Simulation summary

Crystal  Symmetry  System  Method  Work function [eV]
La$_3$IrC$_4$  C2/m, No. 12  (20$\bar{1}$)-oriented surface  r²SCAN+rVV10  3.00
Ti$_6$N$_7$  P$\bar{3}$m1, No. 164  (0001)-oriented surface  r²SCAN+rVV10  6.92
Ca3Pd15Ag2  Cmmm  (021) surface  r²SCAN  4.15
YVRu$_2$  Fm$\bar{3}$m, No. 225  (310)-oriented surface  r²SCAN  3.25
LiCu$_3$Co$_6$O$_{12}$  P$\bar{3}$1m, No. 162  (11$\bar{2}$0)-oriented surface  r²SCAN  6.00
Ta$_3$WN$_4$  P$\bar{6}$m2, No. 187  (11$\bar{2}$0)-oriented surface  GGA-PBEsol  4.72
Ta$_4$Rh$_3$  P6/mmm, No. 191  (21$\bar{3}$1)-oriented surface  r²SCAN  4.28
Sr5Ga2Ge  I4/mcm  (001) surface  r²SCAN  3.14